First-principles data

We ran HSE06 on CaInClBr2(100) (Cmcm, #63) (8.5 Å thick layer) and found that its surface energy is 0.24 J/m².
We ran SevenNet-0 (machine-learned potential) on the (101) face of Co3Si (cobalt silicide) (I4/mcm, #140) (6.0 Å thick layer) (remark: doubtful) and found that its surface energy is 1.68 J/m².